ordered Ta0.5Nb0.5N [C2/m, monoclinic]; rSCAN (remark: doubtful: it includes the strain energy of another functional's geometry); formation energy -1.15 eV/atom
C3GeSi2 [P63mc, hexagonal]; PET-OMat-S (machine-learned potential); formation energy -0.03 eV/atom
W3NbS8 [P-6m2]; AM05 (remark: doubtful: it includes the strain energy of another functional's geometry); formation energy -0.87 eV/atom
A15 SnZr3 [Pm-3n, cubic]; r²SCAN (remark: doubtful: it includes the strain energy of another functional's geometry); formation energy -0.40 eV/atom